First-principles data

YPt4Ag [No. 216] / SCAN (remark: doubtful: it includes the strain energy of another functional's geometry) / formation energy -0.88 eV/atom
PoAlGaSe4 [No. 82] / BLYP (remark: doubtful: it includes the strain energy of another functional's geometry) / formation energy -0.57 eV/atom
Na2Li2SnO4 [No. 12] / TM (remark: doubtful: the cell isn't fully relaxed) / formation energy -1.86 eV/atom
ScNbRuFe [No. 216] / AM05 / formation energy -0.31 eV/atom